Computed values

orthorhombic NaPbFeO4 (#26) by r²SCAN+U -> electron effective mass 0.34 m_0
monoclinic SmPN3 (#15) by r²SCAN -> electron effective mass 1.10 m_0
cubic Rb2LiInBr6 (#225) by r²SCAN+rVV10 -> electron effective mass 0.39 m_0
monoclinic KAgZrSeS2 (#11) by r²SCAN -> electron effective mass 0.98 m_0
monoclinic CsCuPo (#12) by r²SCAN+rVV10 -> electron effective mass 0.17 m_0
cubic Ba2NpTiS6 (#225) by r²SCAN+rVV10 -> electron effective mass 0.94 m_0
triclinic ordered Sr0.5Ca0.5Zr4P6O24 (#2) by r²SCAN -> electron effective mass 21.00 m_0
tetragonal GdCu2ScO2Se2 (#99) by r²SCAN -> electron effective mass 1.30 m_0